According to rev-vdW-DF2, the activated complex for oxygen diffusion into the silicon-terminated (021) face of ZrSi2 (axes c < a < b, the most weakly bound atom of an adsorbed layer of 4.9 O atoms/nm² (3 per cell), with the others left on the surface, between its most stable site on the surface and that up to 2.58 Å deep) has a signed vertical distance of O above the clean slab's top atoms of -2.33 angstrom, a r(O–nearest Si) of 1.78 angstrom, a r(O–nearest Zr) of 2.21 angstrom, a nearest-neighbor O–O distance between this atom and the rest of the layer of 3.44 angstrom and an O Bader charge of -1.59 e.
At the rev-vdW-DF2 level, the activated complex for oxygen diffusion into the silicon-terminated (10-12) face of NbSi2 (O coverage 1.0 × 10¹⁴ cm⁻², lowest-energy adsorption site ↔ lowest-energy subsurface site no deeper than 2.15 Å) (remark: the saddle leads to a state with a displaced host atom) shows a signed vertical distance of O above the clean slab's top atoms of -0.59 angstrom, a r(O–nearest Si) of 1.67 angstrom, a r(O–nearest Nb) of 2.03 angstrom and an O Bader charge of -1.39 e.